formula & symmetry & system & theory & remark & result \\
\hline
an O vacancy with added 2 H near the interface of SiO2 on Si(001) (model 3) & - & 5.6 Å into the amorphous SiO2 from interface 1 & TASK & one site in one model; shallow levels aren't counted; includes a wider rearrangement of the stack & Fermi-level-independent charge state within the band gap of Si 0.00 e \\
Al3Zr & I4/mmm & free-standing 0.42 nm thick (110) film, D023 structure, 3 atomic layers, both faces Al-terminated, 300 K, current along [1-10] & PBEsol on rescaled r²SCAN geometries & not checked against measurements; partly reconstructed from the ideal cut; very sensitive to the Fermi level & Sharvin conductance per unit width with E$_F$ shifted by -0.2 eV 4.06 G₀/nm; Sharvin conductance per unit width with E$_F$ shifted by -0.1 eV 3.47 G₀/nm; Sharvin conductance per unit width with E$_F$ shifted by +0.1 eV 2.63 G₀/nm; Sharvin conductance per unit width with E$_F$ shifted by +0.2 eV 2.81 G₀/nm \\
diffusion of the W self-interstitial along the (103)[010] symmetric tilt grain boundary in C11b WSi2 & - & - & GGA-PBEsol & not checked against measurements & ΔE$_{seg}$ (reference: same defect in bulk WSi$_2$, negative = segregation favored) -3.24 eV \\
interstitial O near the interface of SiO$_2$ on Si$_{0.5}$Ge$_{0.5}$(001) strained to Si & - & 7.0 Å into the Si0.5Ge0.5 from interface 2, bonded to 2 Si at charge 0 & HISS & one site in one model; shallow levels aren't counted & defect charge q stable over the whole Si$_{0.5}$Ge$_{0.5}$ bandgap 0.00 e \\
polar o-HfO$_2$ with 12.5% of the cations replaced by Ce & - & (001) film at -2% biaxial strain, one quasi-random Hf28Ce4O64 cell, uniform polarization reversal with oxygen crossing the cation planes, through Pbcm & GGA-PBEsol & not checked against measurements & total energy change on polarization reversal with the dopant configuration frozen -0.2 meV per formula unit; P$_s$ = ΔP/2 along the c axis 71.5 μC/cm² \\
Mo & Im-3m & H-S pair (interstitial H and S on Mo's site), 108-site supercell, 3.76 Å apart, sharing 1 host neighbour, H beside 4 Mo & PBEsol on rescaled r²SCAN geometries & not checked against measurements & binding energy of the complex (positive if association is favoured) 0.076 eV \\
HfSiO4 & I41/amd & Pt on Si's site & HSE & a further charge may be stable & highest stable charge q 2 e; lower limit of the stable charge states -4 e \\
interstitial Ir atom in Si-rich hydrogenated amorphous silicon nitride (a-SiN:H) containing 13 at.% H & - & charge +1, Fermi level at mid-gap, mean over cells' lowest sites & PBEsol on r²SCAN geometries & not checked against measurements; the glass is a bond-switching model; the glass settled further in some cells & heat of solution relative to bulk Ir 0.76 eV; solution energy relative to a free Ir atom -7.62 eV \\
surface reaction Si$_2$Cl$_6$(ads) → SiCl$_2$SiCl$_3$(ads) + Cl(ads) on Co/Si-terminated CoSi(100) with 13.7 Si adatoms per nm² & - & 1.17 nm² cell & harmonic transition-state theory on RPBE//rev-vdW-DF2 & may be too fast, as any rise to the separated fragments isn't counted & log10 of the reactive sticking probability at 300 °C -16.8 \\
bare GaN(10-10) & - & F atom (bonded to Mo, and to Ga of the surface; F-Mo 2.11 Å, F-surface Ga 2.04 Å; one of 2 alike) of intact adsorbed MoF6, coverage 1.01 per nm² & PBEsol ΔSCF on r²SCAN+rVV10 geometries & its lab check passed, but had no case like this & F 1s binding energy (referenced to the vacuum level of the adsorbate-free surface, calibrated to one measured line) 689.54 eV \\
aqueous cleavage of the Ge-Si bond of Ge(OH)-Si at a corner of a ten-atom cage cut from silicon and capped with H, as on a (111) face, with Si elsewhere (a cluster model of SiGe) by HF2⁻ & - & 3 further explicit waters, etchant at 1 mol/L, direct path with no adduct & ωB97M-V/SMD//B3LYP-D4 & this method missed its lab check; a lower path may exist; ωB97M-V's barriers for Ge and SiGe are far above those from measured etch rates & gas-phase electronic contribution to the activation free energy at 25 °C 26.1 kJ mol⁻¹; solvation part of ΔG$_{act}$ (continuum model, T = 25 °C) 78.0 kJ mol⁻¹; ZPE correction to the activation free energy at 25 °C -10.8 kJ mol⁻¹; ΔH$_{therm}$ contribution to ΔG‡(25 °C) 3.0 kJ mol⁻¹; −TΔS‡ at 25 °C 48.8 kJ mol⁻¹ \\
gaseous RuF(CO)3 & - & name: tricarbonylfluororuthenium & binary-encounter-Bethe (BEB) theory on G0W0 levels//ωB97X-D3(BJ) & not checked against measurements & total electron impact ionisation cross-section at 10 eV 0.0766 Å²; total electron impact ionisation cross-section at 12 eV 0.658 Å²; total electron impact ionisation cross-section at 15 eV 1.85 Å²; total electron impact ionisation cross-section at 20 eV 4.51 Å²; total electron impact ionisation cross-section at 30 eV 9.31 Å²; total electron impact ionisation cross-section at 50 eV 13.8 Å² \\
reconstructed fluorinated beta-Ga$_2$O$_3$(010) bearing terminal and bridging F, with 0.7 O/nm² each substituted by 2 F & - & reaction O(surface) + 2 HF(g) → 2 F(surface) + H2O(g), 1.37 nm² cell & HSE06//r²SCAN+rVV10 & not checked against measurements; a rebuilt layer, which a real surface needn't reach & mean reaction energy between zero coverage and this coverage -0.72 eV \\
amorphous In-Ga oxide (In:Ga = 1:2) & - & O atom (bonded to 1 In and 2 Ga; 3.48 Å from the defect) (the lower in coupling of 2 such) at an O vacancy (charge 0; the missing O was bonded to 3 Ga; nearest metals Ga at 1.6 Å, Ga at 2.0 Å, Ga at 2.1 Å, In at 3.3 Å and Ga at 3.4 Å) & r²SCAN & such values missed their lab check; a learned potential made the glass; includes a lasting rearrangement of the glass; the sign means little, as η is near 1 & ¹⁷O quadrupole coupling constant (C_Q) -4.51 MHz; electric-field-gradient (EFG) asymmetry η 0.99 \\
polar orthorhombic (Pca21) HfO2 with Gd on 12.5% of the cation sites and compensating vacancies on 3.12% of the O sites & - & (001) film at 0% biaxial strain, one quasi-random Hf28Gd4O62 cell, uniform polarization reversal with the polar and spacer layers swapping roles & HSE06 on r²SCAN+rVV10 geometries & not checked against measurements & polarization reversal barrier 49.0 meV per formula unit \\
gas-phase dissociative electron attachment e⁻ + Ti(SiMe3)(OMe)3 → Ti(SiMe3)(OMe)2⁻ + OCH3 & - & - & ωB97M-V//ωB97X-D3(BJ) & not checked against measurements & 0 K thermochemical threshold energy 3.58 eV \\
Hf(NMe2)4 adsorbed on InP(100)-(2×2), ending in P dimers with one H each & - & coverage 0.72 per nm², intact & ωB97M-V//r²SCAN+rVV10 & not checked against measurements & adsorption energy (negative if bound) -1.14 eV \\
zinc-blende silicon carbide & - & $\mathrm{Al_{Si}}$-$\mathrm{C_{Si}}$ pair, 3C polytype, charge 0, spin 1/2, about Cs symmetry, nucleus: C with 4 Si at 1.88 to 1.89 Å, 2.98 Å from the atom with the most spin, mean of 2 alike & HSE & - & isotropic HFCC for ¹³C 9.11 MHz; b(¹³C) (where A∥ = a + 2b) 5.90 MHz; N↑ − N↓ in the atom's Voronoi cell 0.052 electrons; s-orbital spin population in the atom's PAW sphere 0.002 electrons; PAW-sphere p spin population of the atom 0.032 electrons \\
clean Ir(111) single-crystal surface & - & ordered monolayer of the phosphonic acid C12H27O3P (R-PO(OH)2 → RPO3* + H2, R = dodecyl), 3.93 molecules per nm², 1 per cell & r²SCAN+rVV10 on rev-vdW-DF2 geometries & not checked against measurements & Φ$_{bare}$ 5.63 eV \\
rutile (titania) & - & $\mathrm{Cr_{Ti}}$, charge 0, spin 1, about C2 symmetry, nucleus: Ti with 6 O at 1.90 to 2.01 Å, 2.93 Å from the atom with the most spin, mean of 2 alike & HSE & - & N↑ − N↓ in the atom's Voronoi cell 0.007 electrons; s-orbital spin population in the atom's PAW sphere 0.002 electrons; PAW-sphere p spin population of the atom 0.001 electrons; d-orbital spin population in the atom's PAW sphere 0.006 electrons \\
cation-codoped polar orthorhombic HfO$_2$ containing Ba (3.12% of cation sites) and W (3.12% of cation sites) & - & stress-free, one quasi-random Hf30BaWO64 cell, single domain, axis 1 the long one and 3 along the polarization as counted from fluorite & GGA-PBEsol & not checked against measurements & piezoelectric stress constant e33 -1.56 C m⁻²; piezoelectric stress constant e31 -2.25 C m⁻²; piezoelectric stress constant e32 -1.48 C m⁻²; piezoelectric stress constant e15 -0.27 C m⁻²; piezoelectric stress constant e24 0.73 C m⁻² \\
amorphous In-Ga-Zn-O (In:Ga:Zn = 10:1:1) & - & In atom (bonded to 5 O; 3.84 Å from the defect) at an O vacancy holding two H (charge +2; as one H on metal and a hydroxyl; the missing O was bonded to 2 In and 1 Ga; nearest metals Ga at 1.8 Å, In at 2.0 Å, In at 2.3 Å, In at 3.2 Å and In at 3.5 Å) & HSE06 on r²SCAN geometries & such values missed their lab check, which had only other elements; a learned potential made the glass & quadrupole coupling constant C_Q of ¹¹⁵In 236 MHz \\
(101) face of α-cristobalite (SiO$_2$) bearing 4.9 single silanols (≡Si–OH) per square nanometre & - & reaction Si-O-H* + SiH3(NiPr2) → Si-O-SiH3* + HNiPr2 (next cycle's ligand exchange; following O-H* + SiCl4 → O-SiCl3* + HCl and then O-SiCl3* + H2O → O-SiCl2(OH)* + HCl and then O-SiCl2(OH)* + H2O → O-SiCl(OH)2* + HCl and then O-SiCl(OH)2* + H2O → O-Si(OH)3* + HCl; the grafted Si is bonded to one O of the surface), 1.63 nm² cell & HSE06-D3(BJ)//r²SCAN+rVV10 & not checked against measurements; the by-product is still bonded & ΔE (separated reactants → adsorbed products, before desorption) -0.68 eV; volatile by-product desorption energy 0.05 eV \\
amorphous oxide of In and Zn in the atomic ratio 2:1 & - & O atom (bonded to 4 In; 2.81 Å from the defect) at an O vacancy (charge +2; the missing O was bonded to 3 In; nearest metals In at 2.3 Å, In at 2.3 Å, In at 2.4 Å, Zn at 3.1 Å and In at 3.6 Å) & LAK on r²SCAN geometries & such values missed their lab check; a learned potential made the glass & ¹⁷O quadrupole coupling constant (C_Q) 1.36 MHz \\